DFT results

| Crystal | System | Theory | Band composition (share of the assigned motion) [%] |
|---|---|---|---|
| (2×1) phase of H-covered Si(001) | band of the wag of GeH2 bonded to two Si (mixed with the twist of GeH2 bonded to two Si; one mode per cell) at the reacting site before the step H* + H* → H2(g) (with both atoms from the first of two neighbouring top atoms that aren't dimerised (SiH-H and GeH-H); each site atom also has an outer H), supercell cross-section 2.4 nm² | r²SCAN+rVV10 | 76 |